Computed values

ZnBi2F12, neutral missing fluorine atom (v_F) (site 1 of 6) in a sheet, 30-atom cell by hybrid DFT (HSE06) (remark: doubtful: a missing or small moment may come from starting with too little spin, or none) => workfunction 8.4 eV
LaPd5Ag2 [C2/m], gold atom occupying a palladium lattice site (Au_Pd) (next to 4 Ag, 2 La and 6 Pd), 1 in 20 by hybrid DFT (HSE06) (remark: doubtful: the average over energy may be far from the value at the Fermi level itself, and can even change the other way) => density of electronic states g(E) within roughly 0.4 eV on either side of the Fermi level 0.170 states/eV per atom
Ca3STe2 [P63/mmc], (10-10) surface plane, 3.7 Å film by PET-OMat-S (machine-learned potential) => surface energy per unit area 0.6 J m⁻²
PdPtPTe3 [C2/m] by r2SCAN+D3(BJ)-ATM => density of electronic states g(E) within roughly 0.4 eV on either side of the Fermi level 0.347 states/eV per atom, enthalpy of mixing ΔH_mix from the P-3m1 end members Pd2PTe3 and Pt2PTe3 6.327 meV atom⁻¹
Ga4SiGeTe2 [I-4] by DFT (LDA) => effective mass of electrons 0.03 m0
LaAgSeSO8 [P3m1] by hybrid DFT (HSE06) (remark: doubtful: the cell and its end members may not have kept one structure) => enthalpy of mixing ΔH_mix from the P-3m1 end members LaAgS2O8 and LaAgSe2O8 7.497 meV atom⁻¹
Zr3Mo3N4 [R32] by HSEsol => density of electronic states g(E) within roughly 0.4 eV on either side of the Fermi level 0.364 states/eV per atom
La3Au2Ag3 [P-62m], (10-10) surface plane, 12.9 Å film by DFT (PBEsol) => surface energy per unit area 1.2 J m⁻²